Q: What does r²SCAN+rVV10 give for PtNiTe₂ [#156]?
A: The calculated energy gap is 0.00 eV.

Task: estimate the r²SCAN+U result for V₄Co₃CaO₁₂ [#1].
Answer: average QTAIM atomic volume of Ca 10.9 Å³, average QTAIM atomic volume of Co 9.5 Å³, average QTAIM atomic volume of V 6.7 Å³ and average QTAIM atomic volume of O 11.0 Å³

Task: estimate the r2SCAN result for LiBaGaAs2 [C2/m].
Answer: closest Ga–As contact distance 2.47 Å, closest Li–As contact distance 2.51 Å and closest Ba–As contact distance 3.23 Å

Q: What does r2SCAN give for Ga₃Ni₂Mg₃ [#63]?
A: The ⟨q_Bader⟩(Mg) is 1.57 e, the ⟨q_Bader⟩(Ni) is -1.13 e and the ⟨q_Bader⟩(Ga) is -0.82 e.